[r²SCAN] an O vacancy holding one H in amorphous InGaZnO4 of low density (5.24 g/cm³), charge 0, with H bonded to Ga at 1.72 Å, Zn at 1.74 Å, and 2.48 Å from the nearest O (remark: a learned potential made the glass): net Bader charge of H = -0.46 e